Computed values

Task: estimate the r2SCAN result for YPt2Ge (11-20) in P63/mmc, hexagonal (d_slab = 10.8 Å).
Answer: mean distance to the nearest neighbour 2.635 Å, distance between the film's outermost nuclei 8.638 Å and shortest distance between two atoms 2.515 Å

Task: estimate the PBEsol result for a (100) film of Zr4N5 (about 11 Å thick, with P for the outermost N).
Answer: mean distance to the nearest neighbour 2.117 Å, height between the outermost atoms 11.57 Å and distance from a replaced site to the nearest atom of the rest of the film 2.401 Å

Task: estimate the r2SCAN+D3(BJ) result for a 2D sheet of YInSe3 in R3m, rhombohedral (1-layer).
Answer: mean distance to the nearest neighbour 2.630 Å, height between the outermost atoms 6.752 Å and lattice constant a 4.143 Å

Q: What does r2SCAN give for MgLaSi2 (110) in I41/amd, tetragonal (d_slab = 6.0 Å)?
A: The mean distance to the nearest neighbour is 2.591 Å, the distance between the film's outermost nuclei is 4.742 Å and the shortest distance between two atoms is 2.268 Å.